Calculated properties

We ran r2SCAN on FeRhIr6 (P4/mmm) and found that its net magnetization is 0.0 Bohr magnetons per atom.